Simulation summary

Compound & Space group & Theory & Remark & DOS within ~0.4 eV of EF [states/eV per atom] & Spin polarisation of the electronic states near the Fermi level [%] & Maximum local spin moment [Bohr magnetons] & Energy of mixing ΔE_mix (reference states: WIr3 and MnIr3, both in space group P63/mmc) [meV/atom] \\
\hline
MnWIr6 & P-6m2 & HSEsol & not the ground state & 0.483 & 30.75 & 3.949 & -36.93 \\